First-principles data

AuCu6Sn5 [Pm], neutral point defect Sn_Cu (next to 1 Au, 2 Cu and 5 Sn), supercell size: 24 atoms, reference: pure elements; r2SCAN+rVV10+SOC (remark: doubtful: it includes the strain energy of another functional's geometry); E_f 0.42 eV